Computed values

TlBiGeS3 [P21/m, #11] / r2SCAN+rVV10 / average QTAIM charge of Tl 0.63 e / average QTAIM charge of Bi 1.37 e / average QTAIM charge of Ge 0.74 e / average QTAIM charge of S -0.91 e
Sc4SbTe3 [Cmmm, #65] / r2SCAN+rVV10 / average QTAIM charge of Sc 1.53 e / average QTAIM charge of Sb -1.79 e / average QTAIM charge of Te -1.45 e
magnesium indium nitride (MgIn2N2) [R-3m, #166] / r²SCAN / average QTAIM charge of Mg 1.73 e / average QTAIM charge of In 0.96 e / average QTAIM charge of N -1.83 e
Mg3PdAg2 [P4/mmm] / r²SCAN / average QTAIM charge of Mg 1.56 e / average QTAIM charge of Pd -1.82 e / average QTAIM charge of Ag -1.43 e
Au2GaAl3 [P-4m2] / r²SCAN / average QTAIM charge of Au -3.05 e / average QTAIM charge of Ga 0.46 e / average QTAIM charge of Al 1.88 e
copper monoiodide (CuI) [P4/nmm, #129] / r2SCAN+rVV10 / average QTAIM charge of Cu 0.36 e / average QTAIM charge of I -0.36 e
KPb2NpO6 [C2/m] / r²SCAN / average QTAIM charge of K 0.87 e / average QTAIM charge of Pb 1.37 e / average QTAIM charge of Np 2.89 e / average QTAIM charge of O -1.08 e
Tl3OI [P63/mmc, #194] / r2SCAN+rVV10 / average QTAIM charge of Tl 0.59 e / average QTAIM charge of O -1.19 e / average QTAIM charge of I -0.60 e
rubidium uranium selenide (Rb2U3Se8) [C2/m, #12] / r2SCAN+rVV10 / average QTAIM charge of Rb 0.83 e / average QTAIM charge of U 2.01 e / average QTAIM charge of Se -0.96 e
Ni6RhPt3 intermetallic [P21/m, #11] / r²SCAN / average QTAIM charge of Ni 0.29 e / average QTAIM charge of Rh -0.14 e / average QTAIM charge of Pt -0.53 e
FrCu3O2 [P-3m1] / r²SCAN / average QTAIM charge of Fr 0.84 e / average QTAIM charge of Cu 0.47 e / average QTAIM charge of O -1.12 e
Au4GaBi5 intermetallic [C2/m, #12] / r2SCAN+rVV10 / average QTAIM charge of Au -0.65 e / average QTAIM charge of Ga 0.66 e / average QTAIM charge of Bi 0.39 e
ScMg2CSb [P4/mmm, #123] / r²SCAN / average QTAIM charge of Sc 1.65 e / average QTAIM charge of Mg 1.63 e / average QTAIM charge of C -2.77 e / average QTAIM charge of Sb -2.13 e
plumbous oxide (PbO) [P63mc, #186] / r2SCAN+rVV10 / average QTAIM charge of Pb 1.23 e / average QTAIM charge of O -1.23 e
uranium neptunium bromide (UNpBr6) [C2/m, #12] / r2SCAN+rVV10 / average QTAIM charge of U 2.01 e / average QTAIM charge of Np 1.98 e / average QTAIM charge of Br -0.67 e
HfZrPtCu intermetallic [Amm2, #38] / r²SCAN / average QTAIM charge of Hf 1.68 e / average QTAIM charge of Zr 1.58 e / average QTAIM charge of Pt -2.08 e / average QTAIM charge of Cu -1.18 e
Ca4ZnFe3Si8O24 [P2, #3] / r2SCAN+U / average QTAIM charge of Ca 1.64 e / average QTAIM charge of Zn 1.43 e / average QTAIM charge of Fe 1.52 e / average QTAIM charge of Si 3.32 e / average QTAIM charge of O -1.63 e
Ni2IrZn6 intermetallic [P-3m1, #164] / r²SCAN / average QTAIM charge of Ni -0.17 e / average QTAIM charge of Ir -0.99 e / average QTAIM charge of Zn 0.22 e
barium gallium fluoride (Ba2GaF8) [P-1, #2] / r²SCAN / average QTAIM charge of Ba 1.76 e / average QTAIM charge of Ga 2.19 e / average QTAIM charge of F -0.71 e
CoNi4Cu intermetallic [P4/mmm, #123] / r²SCAN / average QTAIM charge of Co 0.15 e / average QTAIM charge of Ni -0.04 e / average QTAIM charge of Cu 0.03 e
CsAuPSe2S [C2/m] / r2SCAN+rVV10 / average QTAIM charge of Cs 0.82 e / average QTAIM charge of Au -0.04 e / average QTAIM charge of P 0.86 e / average QTAIM charge of Se -0.35 e / average QTAIM charge of S -0.95 e
BaLaMn2O6 [P4/mmm] / r2SCAN+U / average QTAIM charge of Ba 1.57 e / average QTAIM charge of La 2.18 e / average QTAIM charge of Mn 1.89 e / average QTAIM charge of O -1.26 e
calcium zirconium arsenide (CaZrAs2) [R-3m, #166] / r²SCAN / average QTAIM charge of Ca 1.41 e / average QTAIM charge of Zr 1.84 e / average QTAIM charge of As -1.63 e
uranium platinum germanide (UPt2Ge2) [P4/nmm, #129] / r²SCAN / average QTAIM charge of U 1.72 e / average QTAIM charge of Pt -1.16 e / average QTAIM charge of Ge 0.30 e
Sr2PdZnGa2 intermetallic [Ibam, #72] / r²SCAN / average QTAIM charge of Sr 1.29 e / average QTAIM charge of Pd -0.86 e / average QTAIM charge of Zn -0.31 e / average QTAIM charge of Ga -0.71 e
magnesium vanadium sulfide (MgV4S8) [F-43m, #216] / r²SCAN / average QTAIM charge of Mg 1.67 e / average QTAIM charge of V 1.57 e / average QTAIM charge of S -0.99 e
RbMg4Tl5 intermetallic [P4/mmm, #123] / r²SCAN / average QTAIM charge of Rb 0.68 e / average QTAIM charge of Mg 1.38 e / average QTAIM charge of Tl -1.24 e
NaLi3ZnTeO6 [C2] / r²SCAN / average QTAIM charge of Na 0.87 e / average QTAIM charge of Li 0.91 e / average QTAIM charge of Zn 1.34 e / average QTAIM charge of Te 3.37 e / average QTAIM charge of O -1.38 e
cesium potassium gadolinium iodide (Cs2KGdI6) [Fm-3m, #225] / r2SCAN+rVV10 / average QTAIM charge of Cs 0.89 e / average QTAIM charge of K 0.80 e / average QTAIM charge of Gd 1.88 e / average QTAIM charge of I -0.74 e
calcium aluminum germanide (CaAlGe) [Pnma, #62] / r²SCAN / average QTAIM charge of Ca 1.33 e / average QTAIM charge of Al 0.89 e / average QTAIM charge of Ge -2.22 e
nickel copper arsenide (Ni6Cu5As) [Immm, #71] / r²SCAN / average QTAIM charge of Ni -0.01 e / average QTAIM charge of Cu 0.05 e / average QTAIM charge of As -0.15 e
V12Ga3Sn intermetallic [Pmmm, #47] / r²SCAN / average QTAIM charge of V 0.40 e / average QTAIM charge of Ga -1.16 e / average QTAIM charge of Sn -1.28 e